Calculated properties

* a-InGaZnO4 model prepared by cooling at 3 K/ps, O atom (bonded to 1 Ga and 2 Zn; to 2 Ga and 2 Zn without the defect; 2.97 Å from the defect) at interstitial H (charge +1; as a hydroxyl; nearest metals In at 2.6 Å, Zn at 2.6 Å, In at 2.6 Å, Ga at 2.7 Å and Zn at 2.9 Å): HSE06 on r2SCAN geometries (remark: such values missed their lab check; a learned potential made the glass; includes a lasting rearrangement of the glass) ¹⁷O C_Q 3.38 MHz